Computed values

Calculations on AlN(10-10), with one NH2 on each top Al and one H on each top N, after replacing 2.2 NH2 per nm² by Br (0.93 nm² cell) with r²SCAN+rVV10 (remark: from a provisional projection) yield a mean ICOHP of the intact Al–N back bonds before modification, for surface Al bonded to 1 Br of the added atoms of -5.41 eV and a post-modification mean ICOHP of surviving back bonds to N at surface Al bonded to 1 added Br of -5.55 eV.